1. CaAl2P2Te (R3m): r²SCAN density 3.29 g/cc, formation energy ΔEcp relative to the most competing phases 227 meV atom⁻¹, E_coh 3.96 eV/atom